Calculated properties

1. ordered BaTe0.5Se0.25S0.25 (space group No. 10): r2SCAN + SOC relaxation-time-normalized electrical conductivity of the undoped crystal along its most conductive axis at 900 K 0.00016 ×10¹⁸ per Ω m s, second-highest principal conductivity over scattering time at 900 K without doping 0.00016 ×10¹⁸ per Ω m s, smallest principal value of intrinsic σ/τ at 900 K 0.00013 ×10¹⁸ per Ω m s
2. Ca4Ti3O10 (space group Pbca): r²SCAN rms displacement u_rms of Ca along [100] at T = 298 K 0.087 Å, √⟨u_b²⟩ of Ca at 298 K 0.091 Å, √⟨u_c²⟩ of Ca at 298 K 0.077 Å, rms displacement u_rms of Ti along [100] at T = 298 K 0.068 Å, √⟨u_b²⟩ of Ti at 298 K 0.067 Å, √⟨u_c²⟩ of Ti at 298 K 0.069 Å
3. MgLi2Si (space group No. 215): r²SCAN mean on-site force constant Φ_ii of Li 40 N/m, mean on-site force constant Φ_ii of Mg 84 N/m, mean on-site force constant Φ_ii of Si 88 N/m
4. Ru2Tb2O7 (space group No. 227): r²SCAN average phonon frequency of the Tb atoms 126 cm^-1, average phonon frequency of the Ru atoms 245 cm^-1, average phonon frequency of the O atoms 440 cm^-1
5. InMg2 (space group No. 189): r²SCAN dω/dP of the highest-frequency phonon 8.1 cm-1/GPa, γ_i of the highest-frequency mode 1.57, lowest mode Grüneisen constant from 50 cm-1 upwards 0.8, bulk modulus B 46 GPa
6. TmAuGe (space group P63mc), holes: r2SCAN + SOC (remark: The undoped crystal's own electrons and holes change the coefficient by 10 μV/K or more up to 10²⁰ per cm³ at 300 K, up to 10²⁰ at 600 K and up to 10²⁰ at 900 K, and the second set's often at heavier doping and lower temperature too. Those values, of which some even have their sign reversed, hang on the overlap, and on giving electrons and holes the same relaxation time. r2SCAN can close a real gap) thermopower at 300 K for a doping level of 1e+18 cm⁻³ -39 μV/K, thermopower at 300 K for a doping level of 1e+19 cm⁻³ -37 μV/K, thermopower at 300 K for a doping level of 1e+20 cm⁻³ -17 μV/K, thermopower at 300 K for a doping level of 1e+21 cm⁻³ 18 μV/K
7. RbGeTaS5 (space group No. 2): r2SCAN+rVV10 shortest Ge–S bond length 2.19 Å, shortest Ta–S bond length 2.31 Å, shortest Rb–S bond length 3.38 Å
8. Ta2SrBaO7 (space group No. 71), p-type transport: r2SCAN + SOC peak τ-scaled power factor σS²/τ at 300 K 9.2 ×10¹⁰ W/(m K² s), peak τ-scaled power factor σS²/τ at 600 K 16 ×10¹⁰ W/(m K² s), peak τ-scaled power factor σS²/τ at 900 K 24 ×10¹⁰ W/(m K² s)
9. Sc2Rb3Cl9 (space group No. 167): r2SCAN+rVV10 F_vib(50 K) 26 meV atom⁻¹, F_vib(100 K) 20 meV atom⁻¹, F_vib(200 K) -5 meV atom⁻¹, F_vib(298 K) -41 meV atom⁻¹, F_vib(600 K) -195 meV atom⁻¹, F_vib(1000 K) -458 meV atom⁻¹
10. TiAl2O5 (space group No. 36): r²SCAN energy above hull (E_hull) 34 meV atom⁻¹, cohesive energy of the solid 6.54 eV per atom, density 3.70 g cm⁻³; vs expt.: TiAl2O5 (Cmcm): density = 3.7 g/cm³
11. ordered Ga0.5Al0.5N (space group No. 156): r²SCAN spontaneous polarization 135 μC cm⁻², upper limit of the energy barrier to polarisation reversal 212 meV atom⁻¹, upper bound on the polar well depth 212 meV atom⁻¹, upper limit on the intrinsic ferroelectric switching field E_sw 42.8 MV/cm, energy of the nonpolar reference structure relative to the polar phase 212 meV atom⁻¹
12. ordered W0.25Mo0.75SeS (space group No. 156): r2SCAN+rVV10 theoretical direct band gap with SOC 0.75 eV